{"formula": "ordered Hf0.5Zr0.25Ti0.25N", "sg": "#12", "case": "(010) facet, 4.7 Å film", "xc": "PBEsol", "remark": "doubtful: the cell isn't fully relaxed", "work function φ [eV]": 3.43}
{"formula": "I2Li4O", "sg": "#139", "case": "2D slab, 2 layers", "xc": "PBE+D3(BJ)", "calculated energy gap [eV]": 4.54}